Relaxed structures from a DFT study of the recoil ejection of AlF from the surface of fluorinated α-Al2O3(0001), with 15.3 bridging F per nm², then modified (O replaced by 2 F: 4.4 per nm²)

They can include metastable forms, forms that only their symmetry keeps from distorting, and reference structures, such as a clean host or a free molecule. Many lattices were held, and may come from another functional. Learned potentials proposed many of the starting structures, and made any amorphous part.

A slab (42 Al, 54 F and 36 O atoms), relaxed in r2SCAN with the first 28 atoms held:
132
Lattice="12.5758 0 0 -6.2879 10.891 0 0 0 22.7" pbc="T T F"
F 10.91 0.639 2
F 1.387 1.123 2.001
F 3.873 1.349 2.001
F 6.419 2.195 2.001
F 9.472 2.679 2
F -0.618 2.905 2
F 1.928 3.751 2
F 4.981 4.235 2
F 7.466 4.461 2
F -2.563 5.307 2
F 0.489 5.791 2
F 2.975 6.017 2
F 5.521 6.863 2
F -4.002 7.347 2
F -1.516 7.573 2
F 1.03 8.419 2.001
F 4.082 8.903 2
F 6.568 9.129 2
F -3.462 9.975 2
F -0.409 10.459 2
F 2.077 10.684 2
Al 5.391 1.038 2.824
Al 0.899 2.593 2.824
Al 8.984 4.149 2.824
Al 4.492 5.705 2.824
Al 0.001 7.261 2.824
Al -4.491 8.817 2.824
Al 3.594 10.373 2.824
Al 10.786 2.061 3.146
Al 1.807 5.198 3.146
Al -2.709 6.743 3.147
Al 5.391 8.298 3.145
Al 2.685 0.517 3.153
Al 6.293 3.64 3.155
Al 0.906 9.846 3.154
O 9.572 0.921 4.032
O 3.401 4.716 4.033
O -3.089 8.365 4.033
O 4.277 0.088 4.08
O 6.77 0.547 4.08
O -0.181 1.644 4.085
O 2.293 2.131 4.069
O 5.126 2.477 4.08
O 7.887 3.174 4.07
O 10.393 3.654 4.06
O 0.623 4.062 4.06
O 5.917 5.216 4.085
O 8.702 5.56 4.085
O -1.133 6.288 4.06
O 1.363 6.799 4.085
O 4.236 7.143 4.058
O 6.968 7.875 4.058
O -0.295 8.699 4.07
O 2.458 9.383 4.085
O 4.968 9.876 4.058
O -4.779 10.295 4.084
Al 8.074 1.544 4.888
Al 3.611 3.107 4.888
Al -0.897 4.668 4.906
Al 2.745 7.716 4.949
Al -1.8 9.352 4.888
Al 6.21 10.881 4.95
Al 7.217 6.297 4.951
Al 5.39 1.038 5.444
Al 0.926 2.7 5.369
Al 9.063 4.073 5.369
Al 4.468 5.676 5.395
Al -0.104 7.232 5.37
Al -4.454 8.809 5.395
Al 3.582 10.408 5.395
O 11.167 0.496 6.116
O 2.972 6.311 6.116
F 5.816 6.557 6.127
O 8.321 7.197 6.117
F 3.67 8.8 6.126
F 6.685 9.536 6.127
F 1.239 1.069 6.202
O 9.215 2.486 6.239
O -0.572 3.223 6.243
O 2.224 3.625 6.239
F 7.493 4.617 6.202
O -2.311 5.109 6.244
O 0.191 5.673 6.244
O -1.555 7.893 6.24
F 1.152 8.318 6.202
O 8.347 0.092 6.264
O 3.865 1.664 6.276
O 6.696 2.046 6.276
O 4.732 4.071 6.265
O -3.195 9.841 6.264
O -0.677 10.294 6.276
Al 10.903 1.944 7.149
Al 1.849 5.359 7.149
Al -2.868 6.702 7.149
Al 2.727 0.493 7.24
Al 6.251 3.615 7.241
Al 0.906 9.896 7.241
Al 8.138 1.577 7.483
Al 3.55 3.148 7.483
Al -0.897 4.668 7.506
Al -1.804 9.281 7.484
F 9.647 1.205 8.304
F -0.392 1.386 8.303
F 2.537 1.957 8.314
F 7.614 3.049 8.315
F -1.85 3.423 8.294
F 0.658 4.463 8.294
F 3.115 4.64 8.305
F 8.584 5.87 8.303
F -1.499 6.116 8.294
F 1.692 6.747 8.304
F -2.878 8.158 8.306
F -0.267 9 8.315
F 7.09 0.439 8.354
F 5.06 2.807 8.354
F 6.16 5.046 8.356
F 2.19 9.259 8.357
F -4.754 10.589 8.356
F -2.266 10.758 8.352
F 4.121 7.393 8.552
F 6.808 7.651 8.551
F 5.24 9.85 8.553
Al 0.139 0.054 9.377
Al 7.165 6.076 9.377
Al 2.578 7.874 9.378
Al 5.39 8.298 9.515
F 5.788 6.783 10.386
F 3.878 8.715 10.385
F 6.505 9.398 10.386
F 0.382 1.027 10.684
F 7.887 5.38 10.684
F 1.616 7.594 10.684
